Within PBE0-D3(BJ)//ωB97X-D3(BJ), the Ru(CO)₂(N₂)⁺ + CO + 2e⁻ channel in electron ionization of gas-phase Ru(CO)₃(N₂) (remark: not checked against measurements) is found to have a thermochemical onset at 0 K of 9.10 eV.

Co(CH3CH(CH3)NCHCNCH(CH3)CH3)(iPr-dad) adsorbed on Si-terminated CoSi2(111) (iPr-dad: 1,4-diisopropyl-1,4-diazabutadiene) was studied in r2SCAN+rVV10//rev-vdW-DF2 (remark: the same calculation in rev-vdW-DF2 missed its lab check; close to its periodic image, so may depend on the cell's size), where its formation energy relative to Co(s), CH₄(g), NH₃(g) and H₂(g) equals 14.12 eV.

the gas-phase reaction RhH(CO)4 → Rh(CO)4 + H was studied in ωB97M(2)//PBE0-D3(BJ) (remark: not checked against measurements), where its molar enthalpy of reaction at 298 K equals 295.2 kJ/mol.

An O atom (of a hydroxyl; neighbours In at 2.23 Å (which has 6 O), In at 2.31 Å (6 O), In at 2.32 Å (7 O); H at 0.981 Å; 0.98 Å from the defect) at interstitial H (charge -1; as a hydroxyl; nearest metals In at 2.5 Å, In at 2.6 Å, In at 2.7 Å, Zn at 2.8 Å and In at 2.8 Å) in amorphous In-Ga-Zn oxide (In:Ga:Zn = 3:1:1) was studied in LAK on r2SCAN geometries (remark: such values missed their lab check; a learned potential made the glass; metals trap two of the electrons, and in HSE06 such forms are almost never as stable as charge +1; includes a lasting rearrangement of the glass), where its NQCC C_Q for ¹⁷O equals -5.09 MHz and its quadrupolar asymmetry equals 0.41.

the HF-promoted cleavage of the Si–F bond by H2O in aqueous Si(OSiH₃)(OH)₂–F (a model cluster for fluorinated SiO₂) (3 added explicit waters, c(etchant) = 1 mol/L, along the associative path) was studied in DLPNO-CCSD(T)/CBS//B3LYP-D4 plus ωB97M-V/SMD solvation (remark: this method missed its lab check), where its free energy of the pre-reaction complex with respect to the isolated reactants at 25 °C equals 23.5 kJ/mol, its G(TS1) − G(separated reactants) for Si–O bond formation with H transfer at 25 °C equals 71.4 kJ/mol, its ΔG(INT) vs. separated reactants (adduct, 25 °C) equals 65.6 kJ/mol, its Gibbs energy of the Si–F cleavage/H-transfer transition state TS2 at 25 °C relative to the reactants at infinite separation equals 89.1 kJ/mol and its relative Gibbs energy of the post-reaction complex (25 °C, separated reactants as zero) equals 53.8 kJ/mol.

W(CO)₆* → W(CO)₅* + CO* on Si-terminated tetragonal WSi₂(112) was studied in harmonic transition-state theory on r2SCAN+rVV10//rev-vdW-DF2 (remark: the same calculation in rev-vdW-DF2 missed its lab check on barriers; the barrier may be far too high, as the path may not begin at the reactant's lowest pose), where its log10(k_f/s⁻¹) at 200 °C equals 10.0, its log10(k_f/s⁻¹) at 300 °C equals 10.3, its log10(k_f/s⁻¹) at 400 °C equals 10.5, its log₁₀(k_−1/s⁻¹), reverse step, per site with θ = 1 for each reacting adsorbate, T = 300 °C equals 6.2 and its log10 of the reactive sticking coefficient at 300 °C equals -0.4.

the gas-phase dissociative ionization e⁻ + SnCp(OH) → SnCp⁺ + OH + 2 e⁻ was studied in B2GP-PLYP-D3(BJ)//ωB97X-D3(BJ) (remark: not checked against measurements), where its thermochemical onset at 0 K equals 9.11 eV.

A Fe-for-Si substitution in beta-Si₃N₄ (P6₃/m, no. 176) (charge 0, spin 2, about Cs symmetry, nucleus: N with 3 Si at 1.73 to 1.74 Å, 4.45 Å from the atom with the most spin) was studied in DFT-HSE06 (remark: the ground state is unsure), where its site-projected net spin of p character (PAW sphere) equals -0.018 electrons.

dissociative electron attachment to gas-phase Mo(CO)₂(NH₃) producing Mo(CO)₂⁻ and NH₃ was studied in PBE0-D3(BJ)//ωB97X-D3(BJ) (remark: not checked against measurements; a ground state's spin is unsure), where its thermochemical onset at 0 K equals -0.04 eV.

Within harmonic transition-state theory on RPBE//rev-vdW-DF2, CH₄* dissociation to CH₃* and H* on the Al/Ni-terminated NiAl(110) surface at a preadsorbed Al coverage of 12.8 nm⁻² (A = 0.94 nm²) is found to have a log10(k_f/s⁻¹) at 200 °C of -6.1, a log10(k_f/s⁻¹) at 300 °C of -3.3, a log10(k_f/s⁻¹) at 400 °C of -1.3 and a log10 of the reactive sticking coefficient at 300 °C of -15.8.

the gas-phase dissociation GeCl2(OtBu) → GeCl2 + OtBu was studied in ωB97M-V//ωB97X-D3(BJ) (remark: not checked against measurements), where its bond dissociation energy (BDE) at 0 K equals 1.70 eV.

A C atom (bonded to O and Ru, and to 2 Mo of the surface) of intact adsorbed RuCpEt(CO)2 on bare (110)-oriented molybdenum surface (coverage = 0.89/nm2) was studied in r2SCAN+rVV10, where its length of the C–O bond equals 1.26 Å, its length of the C–Ru bond equals 2.14 Å, its shortest adsorbate–surface C–Mo distance equals 2.04 Å, its d_max(C–Mo) to the surface equals 2.23 Å and its Δz above the uppermost heavy atom of the adsorbate-free surface equals 1.7 Å.

Within rev-vdW-DF2, loss of chlorine to the surface, cyclo[C(CH₂CH₃)(SiCl₃)CHCHCHCH]* → cyclo[C(CH₂CH₃)(SiCl₂)CHCHCHCH]* + Cl*, on Ni-terminated δ-Ni₂Si(100) (axes b < a < c) (remark: not checked against measurements) is found to have an energy of reaction with all species adsorbed separately of -1.30 eV.

The reaction O-H* + HfCl4 → O-HfCl3* + HCl (first ligand exchange) on hydroxylated α-Al2O3(0001), with 5.1 terminal OH and 5.1 bridging OH per nm² (1.37 nm² cell) was studied in r2SCAN+rVV10 (remark: this method missed its lab check on barriers; a higher saddle may lie on the way; other bonds change too), where its reaction barrier with respect to the adsorbed initial state equals 1.48 eV and its largest energy rise from any state to any later state along the reaction coordinate, including product desorption equals 1.55 eV.

B replacing Si at the (101) twin boundary in C54-phase TiSi₂ (one solute per 0.80 nm² of boundary, lattice parameters ordered a < b < c) was studied in RPBE (remark: not checked against measurements), where its solute-induced change in the work of separation per solute atom in the Rice-Wang model, lowest-energy site on either fracture surface (negative = embrittling) equals -0.64 eV.

Within r2SCAN+rVV10, wurtzite AlN doped with 25% Yb on the cation sites (cell and ions relaxed to zero stress, one Al₃₆Yb₁₂N₄₈ SQS cell, single ferroelectric domain) (remark: this method missed its lab check) is found to have a d33 of 12.7 pm/V, a d31 of -5.2 pm/V, a d15 of -3.6 pm/V and a d33,f (clamped film, along c) of 7.73 pm/V.